## the reaction Ni(CH2CHCH2)(Cp)* → Ni(CH2CHCH)(Cp)* + H* on Ni-terminated δ-Ni2Si(100) (axes b < a < c) precovered with 22.9 Ni per nm², 1.05 nm² cell
optB88-vdW//rev-vdW-DF2 results
remark: the same calculation in rev-vdW-DF2 missed its lab check on clean surfaces' barriers; the barrier may be too high, as the path starts above the reactants' lowest state; the program warned about an electronic state; it binds differently on the clean surface
transition-state destabilisation relative to the clean surface, both energies referenced to the gas (positive = less stable): -0.74 eV

## wurtzite ZnO (P63mc), C dopant on an O site, relaxed off-site C, interstitial–vacancy-like configuration, defect charge +4
DFT-HSE06 results
remark: from a small supercell, whose images affect the defect strongly
d(C–O) for the nearest O atom among the neighbours of C and of its original site: 1.14 Å
d(C–Zn) for the nearest Zn atom among the neighbours of C and of its original site: 2.16 Å
length of each of the 2nd through 3rd shortest C–Zn contacts, counting neighbors of C and of its unrelaxed position: 3.11 Å
carbon–zinc separation for the 4th closest Zn in the combined coordination environment of C and its unrelaxed site: 4.22 Å

## BaTiO3–BaZrO3 perovskite superlattice with (111) orientation, 3 and 1 cation planes in turn, stress-free, space group Cm, pseudocubic axes a ≤ b ≤ c
r²SCAN+rVV10 results
remark: this method missed its lab check; functionals give different space groups; the cell is polar, so this may be a frozen ferroelectric's response
soft-mode frequency (E ∥ a): 96 cm-1
soft-mode frequency along the b axis: 96 cm-1
soft-mode frequency (E ∥ c): 158 cm-1
fraction of the a-axis ionic permittivity due to the soft mode: 0.15
ratio of the soft-mode dielectric strength to the ionic permittivity along b: 0.15
fraction of the c-axis ionic permittivity due to the soft mode: 0.23

## Ti (P63/mmc), Ga replacing Ti at the I_2 fault, (0001) plane,
DFT-r2SCAN results
remark: this method missed its lab check; this method probably overstates the magnetism
change in fault energy per 1% of sites, estimated for a dilute random solid solution: -20.7 mJ/m²

## Nb3B4 (Immm)
LAK results
remark: not checked against measurements
resistivity–mean free path product for transport along a, constant-λ approximation: 8.85 ×10⁻¹⁶ Ω m²
resistivity–mean free path product for transport along b, constant-λ approximation: 11.1 ×10⁻¹⁶ Ω m²
c-axis ρ₀λ figure of merit in the constant-mean-free-path approximation: 12.7 ×10⁻¹⁶ Ω m²
directionally averaged resistivity–mean free path product, constant-λ approximation: 10.6 ×10⁻¹⁶ Ω m²

## gaseous InCl3(NMe3), name: trichloro(trimethylamine)indium
binary-encounter-Bethe (BEB) theory on Hartree-Fock orbitals with an ωB97M-V threshold results
remark: not checked against measurements
total electron ionization cross section at 12 eV: 0.144 Å²
total electron ionization cross section at 15 eV: 2.37 Å²

## hydroxylated monoclinic HfO2(-111), with 2.3 terminal OH, 2.3 bridging OH and 2.3 H2O per nm², one impact of a neutral 25 eV Ar atom, incident along the normal, on a line that passes 1.16 Å from H 0.2 Å above the top and 1.18 Å from O 0.3 Å below the top, slab at 0 K, depths below the host's highest atom, negative above it
r²SCAN molecular dynamics results
remark: the total energy wasn't well conserved; one trajectory, not a mean
kinetic energy carried by the projectile 1.2 fs into the trajectory: 25.02 eV
kinetic energy carried by the projectile 7.1 fs into the trajectory: 24.91 eV
kinetic energy carried by the projectile 13 fs into the trajectory: 23.91 eV
kinetic energy carried by the projectile 19 fs into the trajectory: 20.05 eV
kinetic energy carried by the projectile 26.1 fs into the trajectory: 15.45 eV
kinetic energy carried by the projectile 33.9 fs into the trajectory: 14.34 eV

## near-interface Ge DB (three O back bonds) in nitrided GeO2 on Ge(001), 5.1 Å into the amorphous GeO2 from interface 1, total charge 0, reaction: Ge• + H2O → Ge-OH + H
LC-ωPBE + transition-state theory with a kT/h prefactor results
remark: one path at one site in one model; the released atom ends up bonded, not free; an end point may not be fully relaxed; more than one step, with one saddle converged; not checked against measurements
log₁₀ of the forward reaction rate (s⁻¹) including zero-point energy at 125 °C: -5.8
log₁₀ of the forward reaction rate (s⁻¹) including zero-point energy at 400 °C: 2.1

## polar Pca2₁ phase of HfO2 with 12.5 cat.% La and compensating vacancies on 3.12% of O sites, ε = 0% (biaxial), (001) film, Hf28La4O62 SQS supercell, uniform P reversal, oxygen moving across the cation planes via a Pbcm structure
r²SCAN+rVV10 results
remark: not checked against measurements; includes an atom's hop to another site
polarisation switching barrier: 187.1 meV per formula unit
energy of the switched state relative to the initial state, with the dopant sites unchanged: 57.3 meV per formula unit
ferroelectric polarization P_s along c, half of the total reversal 2P_s: 73.7 μC cm⁻²

## BP (F-43m) with a substitutional oxygen concentration of 2.7×10²¹ cm⁻³ (6.25% of the phosphorus sublattice), ordered neutral dopants, r2SCAN lattice parameters of the pristine host, site symmetry 3m, spin-orbit coupling neglected
TASK on r²SCAN geometries results
remark: not checked against measurements; the valence band edge is ill-defined
calculated center of gravity of the majority-spin in-gap impurity band relative to the valence-band maximum: 0.48 eV
calculated offset from the valence band maximum to the bottom of the majority-spin in-gap dopant band: 0.31 eV
calculated in-gap IB maximum, E_max − E_v (majority spin): 0.59 eV
degree of filling of the spin-majority impurity band in the forbidden gap: 100 %
degree of localisation on O of the majority-spin impurity band in the gap: 7 %
degree of localisation of the majority-spin in-gap impurity band on the atoms neighbouring O: 43 %

## amorphous indium zinc oxide with an atomic In:Zn ratio of 1:5, O atom (bonded to 2 In and 2 Zn; 3.79 Å from the defect) at an O vacancy (charge 0; the missing O was bonded to 1 In and 3 Zn; nearest metals Zn at 1.5 Å, Zn at 2.0 Å, Zn at 2.4 Å, In at 2.5 Å and Zn at 3.1 Å)
HSE06 on r²SCAN geometries results
remark: such values missed their lab check; a learned potential made the glass
¹⁷O NMR quadrupolar coupling parameter C_Q: 2.08 MHz

## c-Si, Bi–vacancy complex (Bi_Si–V_Si), charge +1, spin 1, about Cs symmetry, nucleus: Si with 4 Si at 2.35 to 2.36 Å, 3.82 Å from the atom with the most spin, mean of 4 alike
DFT-HSE06 results
remark: the ground state is unsure; the isotropic part lacks core polarization
isotropic HFCC of ²⁹Si: -10.7 MHz
silicon-29 dipolar hyperfine coupling constant (A∥ − A_iso)/2: -2.04 MHz

## Ge(100)-(2×1), with one H on each dimer atom, etch step (*Ge)2(*GeH)GeH + F2(g) → (*Ge)2(*GeH)GeF + HF(g) (F2 replacing H), 1.28 nm² cell
HSE06-D3(BJ)//r²SCAN+rVV10 results
remark: not checked against measurements
ΣE(isolated products) − ΣE(isolated reactants): -6.03 eV

## Al(Me-amd) adsorbed on Al-terminated NiAl(100), Me-amd: N,N'-dimethylacetamidinate
rev-vdW-DF2 results
nearest-neighbour distance from adsorbate Al to surface Al: 2.51 Å
nearest-neighbour N_ads–Al_surf distance: 1.99 Å
nearest-neighbour C_ads–Al_surf distance: 2.13 Å
d(Al–N) in the adsorbate: 2.00 Å
longest intra-adsorbate C-N bond length: 1.53 Å
d(C–C) in the adsorbate: 1.53 Å

## cubic InP (F-43m), P on the In site, overall spin moment 0 μB when the defect charge is +2, 1 μB when it is +1
HISS results
remark: such values missed their lab check
Franck–Condon relaxation energy in charge state +2 after a vertical transition from charge state +1: 0.75 eV
S (q = +2, from the q = +1 geometry): 31
effective vibrational energy ħΩ of the charge +2 state along the +2/+1 configuration coordinate: 24 meV
Franck–Condon relaxation energy in charge state +1 after a vertical transition from charge state +2: 0.38 eV
S (q = +1, from the q = +2 geometry): 25
effective vibrational energy ħΩ of the charge +1 state along the +2/+1 configuration coordinate: 14 meV

## P21/c ZrO2 with 12.5% of the cations replaced by Gd, charge-balanced by O vacancies at 3.12% site concentration, epitaxial constraint: polar phase (111), biaxial strain +2%, orientation of lowest energy for this phase, 1 SQS, Zr28Gd4O62
HSE06 on r²SCAN+rVV10 geometries results
remark: not checked against measurements; the polar phase is strongly distorted; a more distorted form of the stress-free polar phase is lower
relative energy (polar Pca2_1 film = 0): -9.6 meV per formula unit